MgZnO2 (Pmc21) with Mo on 3.12% of the Mg sites (6.6×10²⁰ cm⁻³), ordered alloy, periodic array of neutral dopants, at the undoped r2SCAN lattice, site symmetry 1, no spin-orbit coupling
functional: TASK on r²SCAN geometries
remark: not checked against measurements; another form is close in energy, and other methods may prefer it; dopant states pin the Fermi level, so the carrier count is an estimate
theoretical mean energy of the lowest majority-spin Mo d level in the gap (above the valence band edge): 2.17 eV
theoretical bottom of the lowest majority-spin Mo d level in the gap (above the valence band edge): 2.17 eV
theoretical top of the lowest majority-spin Mo d level in the gap (above the valence band edge): 2.18 eV
filling of the lowest majority-spin Mo d level in the gap: 100 %
share on Mo of the lowest majority-spin Mo d level in the gap: 78 %